monoclinic Y₆BSe₃S₂ (C2/m, no. 12) by MACE-MPA-0 (machine-learned potential) (remark: without LO-TO splitting) -> top optical phonon 412 cm-1
HfZrTiS6 (Cm) by rVV10 (remark: without LO-TO splitting) -> top optical phonon 334 cm-1
AuAg4Al (Cmmm) by PET-OMat-S (machine-learned potential) (remark: without LO-TO splitting) -> top optical phonon 182 cm-1
cubic MgHfPtZn (F4̄3m, no. 216) by PET-OMAD-S (machine-learned potential) (remark: without LO-TO splitting) -> top optical phonon 272 cm-1
orthorhombic Hf₂ZnC (Cmcm, no. 63) by GGA-PBEsol (remark: without LO-TO splitting) -> top optical phonon 611 cm-1
tetragonal Sc₄RhGa₃ (P4/mmm, no. 123) by GGA-PBEsol (remark: without LO-TO splitting) -> top optical phonon 275 cm-1
tetragonal Rb₂CuAuCl₂Br₄ (I4/mmm, no. 139) by PET-MAD-S 1.6 (machine-learned potential) (remark: without LO-TO splitting) -> top optical phonon 385 cm-1
orthorhombic HRhS₂ (Pmn2₁, no. 31) by rVV10 (remark: without LO-TO splitting) -> top optical phonon 2496 cm-1
tetragonal ZrNbMn₂ (P4/mmm, no. 123) by GGA-PBEsol (remark: without LO-TO splitting) -> top optical phonon 271 cm-1
SrCa5Zn4 (P4/mmm) by PET-OMat-S (machine-learned potential) (remark: without LO-TO splitting) -> top optical phonon 167 cm-1
monoclinic HfNb₂Mo₈ (C2/m, no. 12) by MACE-MPA-0 (machine-learned potential) (remark: without LO-TO splitting) -> top optical phonon 253 cm-1
tetragonal Co₃NiCu₃ (I4mm, no. 107) by PET-OMat-S (machine-learned potential) (remark: without LO-TO splitting) -> top optical phonon 277 cm-1
TiNiAl2 (Cmcm) by GGA-PBEsol (remark: without LO-TO splitting) -> top optical phonon 415 cm-1
orthorhombic Au₈Ag₃Al₂ (Cmmm, no. 65) by GGA-PBEsol (remark: without LO-TO splitting) -> top optical phonon 323 cm-1
cubic LiTiFePt (F4̄3m, no. 216) by GGA-PBEsol (remark: without LO-TO splitting) -> top optical phonon 483 cm-1
rhombohedral CsLuTe₂ (R3̄m, no. 166) by GGA-PBEsol (remark: without LO-TO splitting) -> top optical phonon 142 cm-1
tetragonal BaAu₃Si (I4mm, no. 107) by GGA-PBEsol (remark: without LO-TO splitting) -> top optical phonon 308 cm-1
tetragonal Au₄InSnSb₂ (I4/mmm, no. 139) by MACE-MPA-0 (machine-learned potential) (remark: without LO-TO splitting) -> top optical phonon 115 cm-1
tetragonal Ti₂Ta₂NbRu₅ (P4/mmm, no. 123) by GGA-PBEsol (remark: without LO-TO splitting) -> top optical phonon 335 cm-1
tetragonal tristrontium aluminate (I4/mmm, no. 139) by MACE-MPA-0 (machine-learned potential) (remark: without LO-TO splitting) -> top optical phonon 706 cm-1
tetragonal Ba₄Mg₅La (P4/mmm, no. 123) by GGA-PBEsol (remark: without LO-TO splitting) -> top optical phonon 172 cm-1
NbV2Mo (P4/mmm) by PET-OMAD-S (machine-learned potential) (remark: without LO-TO splitting) -> top optical phonon 284 cm-1
tetragonal MgZrRh (P4/nmm, no. 129) by GGA-PBEsol (remark: without LO-TO splitting) -> top optical phonon 301 cm-1
tetragonal Cu₂P (P4/nmm, no. 129) by GGA-PBEsol (remark: without LO-TO splitting) -> top optical phonon 373 cm-1